Simulation summary

amorphous InGaZnO4 of low density (5.53 g/cm³), In atom (bonded to 4 O and 1 H; to 5 O without the defect; 1.91 Å from the defect) at an O vacancy holding two H (charge +2; as one H on metal and a hydroxyl; the missing O was bonded to 1 In, 1 Ga and 1 Zn; nearest metals Zn at 1.9 Å, In at 2.1 Å, Ga at 2.7 Å, Zn at 3.4 Å and Zn at 3.4 Å) by DFT-r2SCAN (remark: not checked against measurements; a learned potential made the glass; without the cell's charged background, about 0.2 eV higher per unit of positive charge; with the core hole its sign may differ) → initial-state In 1s binding-energy shift (relative to its element's mean in the defect-free film) 0.35 eV, initial-state In 1s binding-energy shift (relative to the same atom without the defect) 0.29 eV
amorphous In-Ga-Zn oxide (In:Ga:Zn = 4:1:1), In atom (neighbours O at 2.05, 2.12, 2.15, 2.15 and 2.19 Å; nearest metal In at 3.03 Å), defect-free, quenched sample 4 by DFT-r2SCAN (remark: not checked against measurements; a learned potential made the glass) → initial-state In 1s binding-energy shift (relative to its element's mean in the defect-free film) 0.08 eV
amorphous indium gallium zinc oxide with an atomic ratio of In:Ga:Zn = 3:1:2, In atom (neighbours O at 2.08, 2.10, 2.12, 2.18 and 2.19 Å; nearest metal Zn at 3.04 Å), defect-free, quenched sample 6 by DFT-r2SCAN (remark: not checked against measurements; a learned potential made the glass) → initial-state In 1s binding-energy shift (relative to its element's mean in the defect-free film) -0.15 eV
a-In-Ga-O (cation ratio In:Ga = 1:5), In atom (bonded to 5 O; 2.85 Å from the defect) at interstitial H (charge -1; as a hydroxyl; nearest metals Ga at 2.6 Å, Ga at 2.6 Å, In at 2.8 Å, Ga at 3.1 Å and Ga at 3.1 Å) by DFT-r2SCAN (remark: not checked against measurements; a learned potential made the glass; metals trap two of the electrons, and in HSE06 such forms are almost never as stable as charge +1; without the cell's charged background, about 0.2 eV higher per unit of positive charge; with the core hole its sign may differ) → initial-state In 1s binding-energy shift (relative to its element's mean in the defect-free film) 0.68 eV, initial-state In 1s binding-energy shift (relative to the same atom without the defect) 0.32 eV
a-In-Zn-O (cation ratio In:Zn = 5:1), In atom (bonded to 6 O; to 5 O without the defect; 2.84 Å from the defect) at interstitial H (charge -1; as a hydroxyl; nearest metals In at 2.7 Å, In at 2.8 Å, In at 2.8 Å, In at 2.8 Å and In at 2.9 Å) by DFT-r2SCAN (remark: not checked against measurements; a learned potential made the glass; metals trap two of the electrons, and in HSE06 such forms are almost never as stable as charge +1; includes a lasting rearrangement of the glass; without the cell's charged background, about 0.2 eV higher per unit of positive charge; with the core hole its sign may differ) → initial-state In 1s binding-energy shift (relative to its element's mean in the defect-free film) 0.00 eV, initial-state In 1s binding-energy shift (relative to the same atom without the defect) 0.01 eV
a-In-Ga-O (cation ratio In:Ga = 2:1), In atom (bonded to 6 O; 3.26 Å from the defect) at interstitial H (charge -1; as a hydroxyl; nearest metals In at 2.5 Å, Ga at 2.5 Å, In at 2.6 Å, In at 2.6 Å and In at 2.9 Å) by DFT-r2SCAN (remark: not checked against measurements; a learned potential made the glass; it may ionize in a larger cell; metals trap two of the electrons, and in HSE06 such forms are almost never as stable as charge +1; includes a lasting rearrangement of the glass; without the cell's charged background, about 0.2 eV higher per unit of positive charge; with the core hole its sign may differ) → initial-state In 1s binding-energy shift (relative to its element's mean in the defect-free film) 0.00 eV, initial-state In 1s binding-energy shift (relative to the same atom without the defect) 0.04 eV
a-In-Ga-O (cation ratio In:Ga = 1:1), In atom (bonded to 5 O; 2.67 Å from the defect) at interstitial H (charge -1; as a hydroxyl; nearest metals In at 2.7 Å, In at 2.7 Å, Ga at 2.9 Å, In at 3.0 Å and In at 3.0 Å) by DFT-r2SCAN (remark: not checked against measurements; a learned potential made the glass; metals trap two of the electrons, and in HSE06 such forms are almost never as stable as charge +1; without the cell's charged background, about 0.2 eV higher per unit of positive charge; with the core hole its sign may differ) → initial-state In 1s binding-energy shift (relative to its element's mean in the defect-free film) 0.45 eV, initial-state In 1s binding-energy shift (relative to the same atom without the defect) 0.35 eV
amorphous In-Ga-Zn oxide (In:Ga:Zn = 1:2:1), In atom (bonded to 5 O; to 4 O without the defect; 3.36 Å from the defect) at interstitial H (charge -1; as H on metal; nearest metals In at 1.8 Å, In at 2.6 Å, In at 3.2 Å, In at 3.4 Å and Ga at 3.4 Å) by DFT-r2SCAN (remark: not checked against measurements; a learned potential made the glass; usually not the lowest form at this charge; without the cell's charged background, about 0.2 eV higher per unit of positive charge; with the core hole its sign may differ) → initial-state In 1s binding-energy shift (relative to its element's mean in the defect-free film) 0.05 eV, initial-state In 1s binding-energy shift (relative to the same atom without the defect) -0.23 eV